1. dissociative electron ionisation of an isolated WF$_{3}$Cl$_{3}$ molecule into WF$_{3}$Cl$_{2}$⁺, atomic chlorine and 2 outgoing electrons: PBE0-D3(BJ)//ωB97X-D3(BJ) (remark: not checked against measurements) thermodynamic threshold (T = 0 K) 11.39 eV
2. gas-phase dissociative electron attachment e⁻ + SnMe3(GeH3) → SnMe2(GeH3) + CH3⁻: r²SCAN-D4//ωB97X-D3(BJ) (remark: not checked against measurements) thermodynamic threshold (T = 0 K) 2.75 eV
3. gas-phase dissociative ionization e⁻ + IrMe(CO)4 → IrMe(CO)3⁺ + CO + 2 e⁻: B2GP-PLYP-D3(BJ)//ωB97X-D3(BJ) (remark: not checked against measurements) thermodynamic threshold (T = 0 K) 9.64 eV
4. gas-phase dissociative electron attachment e⁻ + InCl(OMe) → In(OMe)⁻ + Cl: B2GP-PLYP-D3(BJ)//ωB97X-D3(BJ) (remark: not checked against measurements) thermodynamic threshold (T = 0 K) 1.82 eV
5. B(CF$_{3}$)Cl⁻ formation by electron attachment to gas-phase B(CF$_{3}$)Cl$_{2}$ with loss of a neutral chlorine atom: B2GP-PLYP-D3(BJ)//ωB97X-D3(BJ) (remark: not checked against measurements; a ground state's spin is unsure) thermodynamic threshold (T = 0 K) 3.74 eV
6. appearance of F⁺ from gaseous SiFBr$_{2}$I under electron impact (co-products: SiBr$_{2}$I + 2 e⁻): CCSD(T)//ωB97X-D3(BJ) (remark: not checked against measurements) thermodynamic threshold (T = 0 K) 23.68 eV
7. gas-phase dissociative electron attachment e⁻ + MoCp(allyl)(CO)2 → MoCp(CO)2 + allyl⁻: B2GP-PLYP-D3(BJ)//ωB97X-D3(BJ) (remark: not checked against measurements) thermodynamic threshold (T = 0 K) 3.23 eV
8. Mn(CO) + Cl⁻ channel of DEA to gaseous MnCl(CO): ωB97M-V//ωB97X-D3(BJ) (remark: not checked against measurements; a ligand is only loosely held, with no true bond) thermodynamic threshold (T = 0 K) 0.34 eV
9. the gas-phase ion-pair formation e⁻ + ScMe2 → ScMe⁺ + CH3⁻ + e⁻: ωB97M-V//ωB97X-D3(BJ) (remark: not checked against measurements) thermodynamic threshold (T = 0 K) 8.60 eV
10. gas-phase dissociative electron attachment e⁻ + HfCp2H2 → HfCp2H⁻ + H: r²SCAN-D4//ωB97X-D3(BJ) (remark: not checked against measurements; a ground state's spin is unsure) thermodynamic threshold (T = 0 K) 2.73 eV
11. gas-phase dissociative electron attachment e⁻ + iPrCpH → C8H11⁻ (SMILES C[C](C)C1=CC=CC1) + H, parent molecule: 1-isopropylcyclopentadiene: CCSD(T)//ωB97X-D3(BJ) (remark: not checked against measurements) thermodynamic threshold (T = 0 K) 2.86 eV
12. gas-phase dissociative ionization e⁻ + InMe(OSiH3) → InMe⁺ + SiH3O + 2 e⁻: r²SCAN-D4//ωB97X-D3(BJ) (remark: not checked against measurements) thermodynamic threshold (T = 0 K) 10.06 eV
13. the gas-phase ion-pair formation e⁻ + SiMe2(NCO) → SiMe(NCO)⁺ + CH3⁻ + e⁻: CCSD(T)//ωB97X-D3(BJ) (remark: not checked against measurements) thermodynamic threshold (T = 0 K) 10.68 eV
14. electron-impact ion-pair formation from gas-phase IrH$_{2}$F giving IrHF⁺ and H⁻: r²SCAN-D4//ωB97X-D3(BJ) (remark: not checked against measurements) thermodynamic threshold (T = 0 K) 11.85 eV
15. the gas-phase dissociative electron attachment e⁻ + AuCl(N2) → Au(N2)⁻ + Cl: ωB97M-V//ωB97X-D3(BJ) (remark: not checked against measurements; unsure, as CCSD(T) disagrees) thermodynamic threshold (T = 0 K) 2.14 eV
16. ZrClI⁻ formation by electron attachment to gas-phase ZrCl$_{2}$I with loss of a neutral chlorine atom: CCSD(T)//ωB97X-D3(BJ) (remark: not checked against measurements; a ground state's spin is unsure) thermodynamic threshold (T = 0 K) 3.59 eV